Computed values

With PBE+D3(BJ), we obtain for Mg2AsCl in P3m1 an electron effective mass of 0.20 m_0.
With GLLB-SC, we obtain for Cd3ZnS3Se in Pm (+1.5% uniaxial strain along [010]) an electron effective mass of 0.15 m_0.
With AM05, we obtain for CsPbI3 (caesium lead iodide) in I4/mcm an electron effective mass of 0.18 m_0.
With GGA-PBEsol, we obtain for Y2InGaO6 in P-6m2 (+2% biaxial strain in the (0001) plane, other dimensions held) an electron effective mass of 0.36 m_0.
Calculations on Na4LiH5 in I4/mmm with GGA-PBEsol yield an electron effective mass of 0.55 m_0.
With r2SCAN+rVV10, we obtain for calcite-type zinc(II) carbonate an electron effective mass of 0.65 m_0.
Calculations on CsScMo2O8 in P-3m1 (-1% uniaxial strain along [1-100]) with GGA-PBE yield an electron effective mass of 1.18 m_0.
Calculations on Hf2ZrSiO8 in R3m with r2SCAN+D3(BJ)-ATM yield an electron effective mass of 1.34 m_0.
Calculations on CdZnS2 in P-3m1 with r2SCAN+rVV10 yield an electron effective mass of 0.25 m_0.
Calculations on α-quartz silicon dioxide in P3_121 (-1.2% biaxial strain in the (0001) plane) with r2SCAN meta-GGA yield an electron effective mass of 0.49 m_0. Measurements on SiO2 (amorphous) find an electron mass of 0.5 m_e (film, tunnelling effective mass, thermally grown thin oxide, Fowler-Nordheim tunnelling).
With DFT-LDA, we obtain for TiSiO4 (titanium orthosilicate) in P2 (+2% biaxial strain in the (010) plane) (remark: doubtful) an electron effective mass of 6.00 m_0.
Calculations on 3C-carborundum in F-43m with r2SCAN meta-GGA yield an electron effective mass of 0.29 m_0. Experiment gives it an electron mass of 0.32 m_e (3C, conductivity).
Calculations on MgZn3O4 in Pmm2 (-1.5% biaxial strain in the (001) plane) with GGA-PBE yield an electron effective mass of 0.20 m_0.
Calculations on Li6ZnS4 in P6_3mc with PBE+U yield an electron effective mass of 0.37 m_0.
Calculations on h-BN in P63/mmc with rev-vdW-DF2 yield an electron effective mass of 0.52 m_0.
Calculations on an atomically thin sheet of Al4TeSeS2 with GGA-PBEsol yield an electron effective mass of 0.43 m_0.